CsCl-type CoSc
functional: r2SCAN-L
largest local magnetic moment (spin contribution): 0.725 Bohr magnetons